[GGA-PBE] hexagonal B2Ta: DOS near E_F (about ±0.4 eV) = 0.333 states/eV per atom